First-principles data

| crystal | symmetry | method | result |
|---|---|---|---|
| Ga12Pd6Sr | R-3m | DFT-r2SCAN | CIELAB lightness 84; redness (a*) 1; CIELAB b* -2; C*_ab 2 |
| S4SrY2 | Cmcm | r2SCAN+rVV10 | Y 4d orbital occupancy per atom 1.8; S 3p orbital occupancy per atom 5.0; band center ε_3p − E_VBM of occupied S states -1.78 eV |
| Pd7Sb2Te2Zn | I4/mmm | DFT-r2SCAN | Pd 4d orbital occupancy per atom 9.3; occupied Pd 4d band center relative to the Fermi level -3.00 eV; Zn 3d orbital occupancy per atom 10; occupied Zn 3d band center relative to the Fermi level -6.89 eV; Sb 5s orbital occupancy per atom 1.7; occupied Sb 5s band center relative to the Fermi level -9.55 eV |
| Ba2CeS5Zn | Cmc21 | r2SCAN+rVV10 | average Ba Bader charge 1.49 e; average Ce Bader charge 1.95 e; average Zn Bader charge 0.90 e; average S Bader charge -1.16 e |
| Li3Cr2PaSe6 | C2/m | DFT-r2SCAN | formation enthalpy -1.26 eV/atom |
| Ba2SSb2Sr2 | I4/mmm | r2SCAN+rVV10 | EFG V_zz (S) 3.32 ×10²¹ V/m²; η_Q(S) 0.00; magnitude of C_Q(S) 5.58 MHz; position of the highest-frequency peak in the sulfur NQR spectrum 2.79 MHz |
| C15H16N2O3 | P-1 | r2SCAN+rVV10 | average C Bader charge 0.24 e; average H Bader charge 0.18 e; average O Bader charge -1.24 e; average N Bader charge -1.36 e |
| Ni2Sn2Sr | C2/m | DFT-r2SCAN | formation enthalpy -0.41 eV/atom |
| CInZr2 MAX phase | - | DFT-r2SCAN | real part of the dielectric constant at a wavelength of 633 nm 5.6; imaginary relative permittivity (2nk) at 633 nm 18 |
| CsO8Te3Y | R-3 | DFT-HSE06 | computed E_g (direct) 4.73 eV; computed SOC-corrected band gap 4.62 eV; computed lowest direct bandgap including spin-orbit interaction 4.70 eV |
| AuIr2Ti2 | P4/mbm | DFT-r2SCAN | interband ε_2 at 0.5 eV 57; interband ε_2 at 0.75 eV 43; interband ε_2 at 1 eV 37; interband ε_2 at 1.25 eV 25; interband ε_2 at 1.5 eV 28; interband ε_2 at 2 eV 29 |
| CrO12W3 | P1 | r2SCAN shifted to the HSE06 gap | n (λ = 589 nm, E at 15° to b) 2.40; refractive index at 589 nm at 22° to the c axis 2.57; index of refraction at 589 nm along a principal axis tilted 15° from a 2.61 |
| AuIrSb4 | P21/c | DFT-r2SCAN | unscreened Drude ħω_p 2.04 eV; lowest bare plasma energy over all polarisations 1.80 eV; lowest plasmon energy 16.76 eV; total solar absorptance of an opaque surface 44 %; T_vis of a 10 nm film 15 %; width of the hyperbolic region 0.00 eV |
| ZrPt2Zn3 | P6/mmm | DFT-r2SCAN | formation enthalpy -0.69 eV/atom |
| Ga2HfPd4Sc | P-6m2 | DFT-r2SCAN | average Sc Bader charge 1.68 e; average Hf Bader charge 1.84 e; average Pd Bader charge -1.03 e; average Ga Bader charge 0.31 e |
| Ga2Sr2Zn | C2/m | DFT-r2SCAN | EFG V_zz (Zn) 2.49 ×10²¹ V/m²; η_Q(Zn) 0.59; magnitude of C_Q(Zn) 7.35 MHz; position of the highest-frequency peak in the zinc NQR spectrum 2.08 MHz |